| formula | space group | method | phonon-limited resistivity at 77 K by Ziman's formula in r2SCAN, with any correction for spin-orbit coupling [μΩ cm] |
|---|---|---|---|
| Hf₂TaGe₂ | P4/mbm | the Boltzmann equation for a metal (r2SCAN, scaled by Ziman's formula, with PBEsol's spin-orbit correction) | 3.68 |